First-principles data

When the Sc-Zr-Co-In compound ScZr₇Co₁₆In₈ (Fm3̄m, #225) is calculated with r²SCAN, the magnetic moment is 0.00 μB/atom.